Mo2TaW2N5 (space group P3m1)
functional: HSE06 hybrid DFT
remark: doubtful: it includes the strain energy of another functional's geometry
energy of formation: -0.35 eV per atom